First-principles data

When the gas-phase ligand exchange Mo((CH3)3CN)2(N(CH3)2)2 + SiH(CH3)3 → MoH((CH3)3CN)2(N(CH3)2) + Si(CH3)3(N(CH3)2) is calculated with ωB97X-D3(BJ), the reaction entropy change ΔS at 298 K and a pressure of 1 bar is 8.3 J/(mol K) and the ΔZPE of reaction is 1.1 kJ mol⁻¹.

We ran ωB97X-D3(BJ) on the protonolysis channel of the gas-phase Al(CH3)2Cl + CH3C(O)OH reaction leading to Al(CH3C(O)O)(CH3)Cl + CH4 and found that its reaction entropy change ΔS at 298 K and a pressure of 1 bar is -49.8 J/(mol K) and its ΔZPE of reaction is 0.8 kJ mol⁻¹.

We ran ωB97X-D3(BJ) on the homogeneous gas reaction in which HfH3Cl and BH3 swap ligands to yield HfH4 and BH2Cl and found that its reaction entropy change ΔS at 298 K and a pressure of 1 bar is -1.1 J/(mol K) and its ΔZPE of reaction is -3.0 kJ mol⁻¹.

We ran ωB97X-D3(BJ) on the gas-phase abstraction Rh(CH3NC(CH3)NCH3)(CO)2 + F → Rh(CH3NC(CH3)NCH2)(CO)2 + HF (Me-amd: N,N'-dimethylacetamidinate) and found that its reaction entropy change ΔS at 298 K and a pressure of 1 bar is 8.7 J/(mol K) and its ΔZPE of reaction is -8.1 kJ mol⁻¹.

We ran ωB97X-D3(BJ) on the gas-phase reaction GeHF3 + HF → GeF4 + H2 and found that its reaction entropy change ΔS at 298 K and a pressure of 1 bar is -34.5 J/(mol K) and its ΔZPE of reaction is -12.4 kJ mol⁻¹.

When the gas-phase protolysis NbH3Cp2 + HI → NbH2Cp2I + H2 is calculated with ωB97X-D3(BJ), the reaction entropy change ΔS at 298 K and a pressure of 1 bar is -33.2 J/(mol K) and the ΔZPE of reaction is -1.4 kJ mol⁻¹.

When the gas-phase reaction GaF2I + HI → GaFI2 + HF is calculated with ωB97X-D3(BJ), the reaction entropy change ΔS at 298 K and a pressure of 1 bar is -5.9 J/(mol K) and the ΔZPE of reaction is 6.7 kJ mol⁻¹.

We ran ωB97X-D3(BJ) on the gas-phase reaction between Al(CH3)2Cl and SiHCl yielding the insertion product Al(SiHClCH3)(CH3)Cl and found that its reaction entropy change ΔS at 298 K and a pressure of 1 bar is -159.1 J/(mol K) and its ΔZPE of reaction is 13.2 kJ mol⁻¹.

When the homogeneous gas reaction in which RhCl3 and In(CH3)3 swap ligands to yield Rh(CH3)Cl2 and In(CH3)2Cl is calculated with ωB97X-D3(BJ) (remark: a ground state's spin is unsure), the reaction entropy change ΔS at 298 K and a pressure of 1 bar is 3.7 J/(mol K) and the ΔZPE of reaction is 4.4 kJ mol⁻¹.

We ran ωB97X-D3(BJ) on the gas-phase oxidative addition of Cl2 to Ni(CO)3 to form NiCl2(CO)3 and found that its reaction entropy change ΔS at 298 K and a pressure of 1 bar is -99.3 J/(mol K) and its ΔZPE of reaction is -2.1 kJ mol⁻¹.

We ran ωB97X-D3(BJ) on the gas-phase abstraction reaction of Zn(C2H5)2 with NH2 to give Zn(C2H4)(C2H5) and NH3 and found that its reaction entropy change ΔS at 298 K and a pressure of 1 bar is 0.4 J/(mol K) and its ΔZPE of reaction is 2.5 kJ mol⁻¹.

When the gas-phase reaction Ru(Me-amd)2 + H2O → Ru(OH)(Me-amd) + HMe-amd (Me-amd: N,N'-dimethylacetamidinato) is calculated with PBE0-D3(BJ) (remark: not checked against measurements), the molar reaction entropy Δ_rS_m at 298 K and 1 bar is 51 J/(mol K).